crystal; symmetry; case; method; result
Mo1 Nb2 O8; No. 1; substitutional yttrium impurity at the niobium site; r2SCAN, against HSE06's band edges; "depth of the donor charge transition level from the CBM 1.46 eV; energy of the defect's acceptor level (E_VBM = 0) 1.83 eV; depth of the defect's deepest level from the nearer band edge 1.46 eV; peak emission energy Eem of the defect 0.54 eV; classical capture barrier 0.05 eV"
ZnGaSnBi3; Imm2; -; r2SCAN+rVV10; compression modulus 43 GPa
O1 Sc6 Sn2; No. 164; -; r²SCAN; "specific surface energy of the easiest face in its most favourable termination 1.01 J m-2; work function ϕ of the energetically favoured termination of the easiest-to-form crystal face 3.66 eV"
As4 Ba4 Ti1; No. 218; gap: HSE06, wavelength: 589, thickness: 500; an independent-particle absorption spectrum (r2SCAN+rVV10, shifted to HSE06's gap); "calculated offset of the absorption edge above Eg 0.02 eV; refractive index n (λ = 589 nm) 3.65; birefringence at 589 nm 0.000"